ωB97X-D3(BJ) gives the vapor-phase ligand metathesis of SnCl4 with Al(C2H5)3 giving Sn(C2H5)Cl3 and Al(C2H5)2Cl a ΔSr(T = 298 K, P = 1 bar) of 18.9 J/(mol K) and a ΣZPE(products) − ΣZPE(reactants) of 4.7 kJ mol⁻¹.
ωB97X-D3(BJ) gives the protonolysis reaction RhCl(PF3)2(g) + CH3OH(g) → Rh(CH3O)(PF3)2(g) + HCl(g) a ΔSr(T = 298 K, P = 1 bar) of -31.8 J/(mol K) and a ΣZPE(products) − ΣZPE(reactants) of -14.2 kJ mol⁻¹.
ωB97X-D3(BJ) predicts that the gas-phase reaction Si(CH3)3(N(CH3)2) + HOSiH2OSiH2OH → Si(CH3)3(OSiH2OSiH2OH) + HN(CH3)2 (second reactant: a molecular model of a pair of neighbouring silanols; surface modeled: silica) has a ΔSr(T = 298 K, P = 1 bar) of -17.7 J/(mol K) and a ΣZPE(products) − ΣZPE(reactants) of 4.5 kJ mol⁻¹.
ωB97X-D3(BJ) predicts that the gas-phase ligand exchange Nb((CH3)3CN)(N(CH3)2)3 + AlCl3 → Nb((CH3)3CN)(N(CH3)2)2Cl + Al(N(CH3)2)Cl2 has a ΔSr(T = 298 K, P = 1 bar) of 14.4 J/(mol K) and a ΣZPE(products) − ΣZPE(reactants) of 3.6 kJ mol⁻¹.